Computed values

Q: What does PBEsol + non-self-consistent spin-orbit coupling on rescaled r2SCAN geometries give for a free-standing 1.76 nm thick (110) film of Os2Al3 in I4/mmm (8 atomic layers, 300 K, current along [1-1-1]) (remark: not checked against measurements)?
A: The ballistic electrical conductance per unit transverse length is 6.35 G₀/nm, the ballistic Landauer conductance per cross-sectional area G/A is 0.280 ×10¹⁵ S/m², the area-normalized ballistic conductance relative to bulk is 0.972 and the conductivity relative to bulk at the same constant relaxation time is 0.543.

Q: What does HSE06 on r2SCAN geometries give for a Ga atom (bonded to 4 O; 2.46 Å from the defect) at interstitial H (charge -1; as a hydroxyl; nearest metals Ga at 2.5 Å, Zn at 2.6 Å, Zn at 2.7 Å, Zn at 2.8 Å and Ga at 2.8 Å) in amorphous gallium-zinc oxide (1:2 Ga:Zn) (remark: such values missed their lab check; a learned potential made the glass; metals trap two of the electrons, and in HSE06 such forms are almost never as stable as charge +1)?
A: The ⁷¹Ga C_Q is 20.3 MHz.

Q: What does DD-PBE0 on HSE06 geometries give for the Ga-Zr pair (Ga_Al–Zr_Al) in AlN (charge 0, spin 1/2, about Cs symmetry, nucleus: Al with 4 N at 1.85 to 1.90 Å, 3.21 Å from the atom with the most spin, mean of 2 alike) (remark: the isotropic part lacks core polarization)?
A: The ²⁷Al isotropic hyperfine coupling constant is 19.1 MHz and the ²⁷Al anisotropic hyperfine constant b (A∥ = a + 2b) is 1.38 MHz.

Task: estimate the LAK ΔSCF on r2SCAN geometries result for a random atom in amorphous indium-gallium oxide (1:1 In:Ga) (non-defective) (remark: not checked against measurements; a learned potential made the glass).
Answer: ΔE_B(In 3d) relative to the In average in the defect-free film (mean of 16 sites) -0.11 eV, E_b(In 3d, lowest of 16 sites) − E_b(In 3d, defect-free film mean) -0.77 eV, highest of 16 site-resolved indium 3d binding-energy shifts, with the indium mean in the defect-free film taken as zero 0.55 eV, dispersion (1 s.d.) of indium 3d core-level shifts among 16 sites 0.29 eV, ΔE_B(In 3d) relative to the In average in the defect-free film (mean of the 5 sites coordinated to 5 O) 0.00 eV and ΔE_B(In 3d) relative to the In average in the defect-free film (mean of the 10 sites coordinated to 6 O) -0.13 eV

Q: What does optB88-vdW//rev-vdW-DF2 give for the surface reaction HCOOH* → HCO* + OH* on Ir(111) precovered with 1.9 (EtCp)/nm² (supercell area of 1.61 nm²) (remark: the same calculation in rev-vdW-DF2 missed its lab check on clean surfaces' barriers; any barrier to entering the layer is left out)?
A: The transition-state level on the energy profile, with the gas-phase reactant as zero is -0.35 eV.

Task: estimate the HSE06 ΔSCF result for an O atom (bonded to 2 Zn at 2.04 to 2.12 Å, 1 Hf at 2.06 Å and 1 In at 2.34 Å; 2.3 Å from the defect's centre; 1.0 Å into the amorphous InGaZn4O7 from the interface) at an O vacancy (charge 0; 0.6 Å into the amorphous InGaZn4O7 from the interface) in a stack of amorphous HfO2 on amorphous InGaZn4O7 (remark: atoms' shifts narrowly missed their lab check; one small model of the interface).
Answer: O 1s BE shift vs. the same atom without the defect 0.31 eV

Task: estimate the RPBE//r2SCAN+rVV10 result for the reaction Ga(C2H5)3(g) → Ga(C2H5)2* + C2H5* (dissociative adsorption; Ga(C2H5)2 goes to the N atom and C2H5 to the In atom) at two top atoms that face each other across a trough (bare In and bare N) on clean InN(10-10) (1.61 nm² cell) (remark: not checked against measurements).
Answer: adsorption energy before reaction (negative if bound) -0.37 eV and ΔE_rxn from the separated reactants to the product -0.75 eV

Q: What does hybrid DFT (HSE06) give for the La-La pair (La_Hf–La_Hf) in hafnon (HfSiO4) (charge -1, spin 1/2, about C2h symmetry, nucleus: O with 1 Si at 1.62 Å, 1 Hf at 2.11 Å and 1 La at 2.45 Å, 2.98 Å from the atom with the most spin, mean of 4 alike)?
A: The ¹⁷O A-tensor eigenvalue of smallest magnitude is 1.09 MHz, the ¹⁷O HFC principal value A_ii (second largest in magnitude) is 1.11 MHz, the largest-magnitude principal value of the ¹⁷O hyperfine tensor is -4.88 MHz and the A_iso^core(¹⁷O) is 1.51 MHz.

Task: estimate the PBE0-D3(BJ)//ωB97X-D3(BJ) result for the gas-phase dissociative electron attachment e⁻ + Co(OAc)3 → Co(OAc)2 + OAc⁻ (remark: not checked against measurements).
Answer: thermodynamic energy threshold E_thr at 0 K -1.12 eV

Q: What does DFT (r2SCAN) give for interstitial Si in InAl3P4 in P-43m (an ordered alloy)?
A: The Bader charge of the Si atom in charge state +2 is 0.90 e, the Bader charge of the Si atom in charge state -1 is 0.14 e and the Bader charge of the Si atom in charge state -2 is 0.16 e.

Q: What does HSE06-D3(BJ)//r2SCAN+rVV10 give for the etch step *OH + *OH → *O + H2O(g) (H2O forming from OH and a neighbouring OH; once the site has reacted with 2 HF) on bare (001) surface of monoclinic ZrO2 (cell area 1.07 nm²) (remark: not checked against measurements; the initial surface may have a lower form; the surface is metastable, as it has a lower form)?
A: The reaction energy to separated products is 2.37 eV and the energy of reaction to the adsorbed products, before desorption is 0.99 eV.

Q: What does RPBE//r2SCAN+rVV10 give for the reaction HF(g) → HF(surface, split or whole) on restructured a-Si3N4 bearing F and NH, with 6.9 HF nm⁻² adsorbed (1.16 nm² supercell) (remark: not checked against measurements; a rebuilt layer, which a real surface needn't reach; its edge-sharing tetrahedra may be unusually reactive; one patch of a glass that a learned potential made)?
A: The mean energy of reaction for building up this coverage from zero is -1.46 eV and the mean reaction energy between 5.2 nm⁻² and this coverage is -1.35 eV.

Task: estimate the harmonic transition-state theory on rev-vdW-DF2 result for H elimination from adsorbed cyclo[CH2CH2CH2CHCH] to cyclo[CH2CH2CHCHCH]* and H* on the NiSi(010) surface terminated by both Ni and Si (axes b < a < c) (remark: this method missed its lab check on barriers; the saddle has no imaginary mode on a rigid slab; the barrier may be too low, as DFT didn't follow the whole path).
Answer: log10 of the forward rate coefficient in s⁻¹ at 200 °C 1.0, log10 of the forward rate coefficient in s⁻¹ at 300 °C 2.9, log10 of the forward rate coefficient in s⁻¹ at 400 °C 4.2, log10 of the backward rate constant in site⁻¹ s⁻¹ at 300 °C and unit coverages 5.3 and log10 of the reaction probability per gas-surface collision at 300 °C 0.0

Q: What does hybrid DFT (HSE06) give for Te incorporated on the O sublattice (Te_O) in bixbyite In2O3 in Ia-3 (total magnetic moment 0 μB for q = +6 and 1 μB for q = +5, metastable configuration at q = +6) (remark: it has rearranged away from the named sites; a lower state was found; one charge is never the lowest (negative U); an unsure charge correction; from an extrapolated curve; such values missed their lab check)?
A: The reorganisation energy λ for q = +5, starting at the q = +6 equilibrium geometry is 1.92 eV.

Q: What does PBEsol ΔSCF on r2SCAN+rVV10 geometries give for a C atom (in C6H18N3Ta; bonded to 3 H and N; one of 6 alike) of the adsorbed product of the step O-H* + O-Ta(NMe2)4* → (O)2Ta(NMe2)3* + HNMe2 (earlier: Ta(NMe2)5 binds at O-H and loses NMe2 as HNMe2) on a-SiO2 with OH coverage of 4.1 nm⁻² (0.69 nm⁻² coverage) (remark: its lab check passed, but had no case like this; one small patch, and a learned potential made the glass; the surface is metastable, as it has a lower form; the product may have lower forms)?
A: The E_B(C 1s) (adsorbate-free surface E_vac = 0, calibrated to one experimental line) is 290.85 eV.

Q: What does RPBE//rev-vdW-DF2 give for the reaction SiH2I2* → SiHI2* + H* on Co/Si-terminated CoSi(100) precovered with 3.4 CH2CHCH2 per nm² (1.17 nm² cell) (remark: the layer rearranges into a higher form than its reference, and a lower one may exist; the top lies below the separated reactants or products)?
A: The reverse barrier referenced to the products adsorbed separately is 0.12 eV and the transition-state level on the energy profile, with the gas-phase reactant as zero is 0.48 eV.

Q: What does detailed balance with unit sticking on optB88-vdW//rev-vdW-DF2 give for CH3NH2 adsorbed on Al/Cu-terminated θ-CuAl2(101) (remark: the same calculation in rev-vdW-DF2 missed its lab check on binding energies)?
A: The log10 of the desorption rate constant in s⁻¹ at 200 °C is 5.9, the log10 of the desorption rate constant in s⁻¹ at 300 °C is 7.7 and the log10 of the desorption rate constant in s⁻¹ at 400 °C is 8.9.

Task: estimate the RPBE result for As substituting for Si at the coincidence interface of Pnma NiSi(010) with Ta-terminated WC-type TaN(0001) (one solute atom per 1.42 nm², matched at 5:19 surface cells, rotated by 7.4°, TaN strained by 3.5% and -3%) (remark: the same calculation in r2SCAN missed its lab check; an idealized interface, with no sites tried inside the TaN; the conductor would break within itself first).
Answer: change in ideal work of separation per segregant atom, Rice-Wang thermodynamic model, segregant on the NiSi fracture surface (negative if embrittling) -1.05 eV

Task: estimate the PBEsol on HSE06 geometries result for Ge on C's site next to Mg on C's site in C in Fd-3m (charge -1, spin 1/2, about Cs symmetry, nucleus: Mg with 9 C at 1.81 to 2.22 Å and 1 Ge at 2.25 Å, part of the defect, 1.81 Å from the atom with the most spin) (remark: the isotropic part lacks core polarization).
Answer: isotropic hyperfine constant a(²⁵Mg) 2.23 MHz and b(²⁵Mg) = (A∥ − a)/2 -1.68 MHz

Q: What does PBEsol ΔSCF on r2SCAN+rVV10 geometries give for a surface Pt atom (bonded to 9 Pt, and to Cl of the adsorbate; level with the adsorbate-free surface's top heavy atom; one of 6 alike) beside the adsorbed product of the step TiCl3* → TiCl2* + Cl* (earlier: TiCl4 dissociates at its bond to Cl) on adsorbate-free Pt (111) facet (0.94 nm⁻² coverage) (remark: its lab check passed, but had no case like this; the program warned about the relaxation's electronic state; the product may have lower forms)?
A: The Pt 4f7/2 BE (vs. E_F, one-point calibration to experiment) is 70.94 eV and the Pt 4f7/2 chemical shift referenced to the substrate's own Pt 4f7/2 line is -0.12 eV.

Q: What does RPBE give for H diffusion along the Σ7 (21-30)[0001] symmetric tilt grain boundary in hcp Ru (remark: the same calculation in r2SCAN missed its lab check)?
A: The energy penalty for substitutional occupancy by H relative to its most stable state there is 0.96 eV and the relative stability of the H interstitial (energy above the lowest-energy H state there) is 0.00 eV.

Task: estimate the HSE06 at r2SCAN's lattice result for the N-N pair (N_O–N_O) in A-type La2O3 (charge +3, at a 4-fold site of O, C2h symmetry, local vibrational mode: the only one, mainly a stretch of N-N) (remark: its lab check passed, but had no case like this).
Answer: harmonic wavenumber 1982 cm-1

Task: estimate the r2SCAN-D4//ωB97X-D3(BJ) result for the gas-phase reaction SiHF2N(CH3)2 + HF → SiF3N(CH3)2 + H2.
Answer: ΔH_r(T = 298 K) -151.7 kJ mol⁻¹

Q: What does r2SCAN ΔSCF on r2SCAN+rVV10 geometries give for an F atom (bonded to Si of the surface; F-surface Si 1.63 Å) of reacted SF6 (split into F4S (with no bond to the surface) and 2 × F (on Si)) on Si0.5Ge0.5(100) with all dimers as OH–Si–Ge–H, alternating in orientation along the row (0.82 nm⁻² coverage) (remark: not checked against measurements; one random arrangement of the alloy; other products may be lower)?
A: The F 1s binding energy shift relative to F bonded to S in gas-phase SF6 is -4.68 eV, the ΔBE_initial(F 1s) vs. F bonded to S in SF6(g) is -2.15 eV and the final-state contribution to the F 1s core-level shift relative to F bonded to S in gas-phase SF6 is -2.53 eV.